DFT results

crystal, space group, method, result
Ga3B3N5As, P3m1, PBE+D3(BJ), theoretical density 5.374 g/cc; average nearest-neighbour interatomic distance 1.747 Å; a-axis length 2.801 Å; c lattice constant 17.57 Å; mean first-shell distance ⟨R⟩ for the As site 2.453 Å
tetragonal AlGa2N3, I-4m2, DFT-PBEsol, theoretical density 5.215 g/cc; average nearest-neighbour interatomic distance 1.921 Å; a-axis length 3.155 Å; c lattice constant 13.34 Å; average distance from the N site to its 4 nearest neighbors 1.930 Å
tetragonal Al4Cu2NiPt, P4/mmm, DFT-PBEsol, theoretical density 7.834 g/cc; average nearest-neighbour interatomic distance 2.546 Å; a-axis length 2.954 Å; c lattice constant 11.87 Å; average distance from the Cu site to its 8 nearest neighbors 2.562 Å
orthorhombic Fe2IrNi2Pd3, Pmmm, DFT (LDA), theoretical density 12.31 g/cc; average nearest-neighbour interatomic distance 2.569 Å; a-axis length 3.568 Å; unit-cell parameter b 3.767 Å; c lattice constant 7.435 Å; average distance from the Ir site to its 12 nearest neighbors 2.599 Å